Simulation summary

At the ωB97M-V//ωB97X-D3(BJ) level, gaseous HfCp2(NH2)2 (name: diamidobis(cyclopentadienyl)hafnium) shows a N 2p contribution to the orbital from which the electron is removed in vertical ionisation of 80 %, a C 2p contribution to the orbital from which the electron is removed in vertical ionisation of 18 % and an RMS radius of the orbital vacated by vertical ionization of 2.3 angstrom.

At the ωB97M-V//ωB97X-D3(BJ) level, gaseous GeH3(NCO) (name: (isocyanato)germane) shows a N 2p contribution to the orbital from which the electron is removed in vertical ionisation of 51 %, an O 2p contribution to the orbital from which the electron is removed in vertical ionisation of 31 %, a H 1s contribution to the orbital from which the electron is removed in vertical ionisation of 12 % and an RMS radius of the orbital vacated by vertical ionization of 1.8 angstrom.